DFT results

alpha-quartz SiO2, As-for-Si substitution adjacent to a F-for-O substitution, charge -1, spin 1/2, about C1 symmetry, nucleus: O with 2 Si at 1.60 to 1.61 Å, 3.45 Å from the atom with the most spin by HSE06 hybrid DFT (remark: this charge is never the stable one) -> isotropic part of the ¹⁷O hyperfine tensor -9.04 MHz, oxygen-17 anisotropic hyperfine constant b, defined by A∥ = a + 2b -0.91 MHz, ¹⁷O nuclear quadrupole coupling e²Qq/h -5.35 MHz, asymmetry parameter η 0.18, site spin magnetisation (Voronoi-cell integration) 0.018 electrons, PAW-sphere s spin population of the atom 0.001 electrons
monoclinic HfO2 [P21/c], Ru-for-Hf substitution, charge -3, spin 1/2, about C1 symmetry, nucleus: O with 3 Hf at 2.04 to 2.13 Å, 3.14 Å from the atom with the most spin by PBEsol on HSE06 geometries (remark: this charge is never the stable one) -> isotropic part of the ¹⁷O hyperfine tensor -2.23 MHz, oxygen-17 anisotropic hyperfine constant b, defined by A∥ = a + 2b -0.59 MHz, site spin magnetisation (Voronoi-cell integration) 0.005 electrons